WCoNi2 in F-43m was studied in EAM (force field), where its bulk elastic modulus equals 189 GPa.
HgCdSeTe in Pmm2 was studied in r2SCAN, where its volume per atom equals 32 Å³/atom.
Within PBE, Ruddlesden-Popper La2CoO4 in I4/mmm (nonmagnetic calculation) (remark: doubtful: the average over energy may be far from the value at the Fermi level itself, and can even change the other way) is found to have a N(E) within ~0.4 eV of EF of 0.408 states/eV per atom.
Within HSE03, a free-standing 2D crystal of Pb2SSe (remark: doubtful) is found to have an E_vac − E_VBM of 4.7 eV.
Within LDA, ZnCdO2 in P4/mmm is found to have a DOS(EF) of 0.046 states/eV per atom.
Tl3Ge in P63/mmc (lattice parameters set to Tl3Pb values) was studied in PBEsol (remark: doubtful), where its N(E) within ~0.2 eV of EF equals 0.576 states/eV per atom.
Within PBEsol, K2NaAlF6 (dipotassium sodium aluminum hexafluoride) in Fm-3m ((110) in-plane biaxial strain of +3%) is found to have a static dielectric constant of 9.
In3AlSb2As2 in C2 ((100) in-plane biaxial strain of +0.8%) was studied in r2SCAN, where its distance from In to its farthest first-shell neighbor equals 2.839 Å and its (100) out-of-plane strain equals -0.849 %.